First-principles data

* ordered AgMg₀.₅Hg₀.₅AsS₃ [P1, No. 1], -0.75% uniaxial strain along [100]: mBJ me* 0.67 mₑ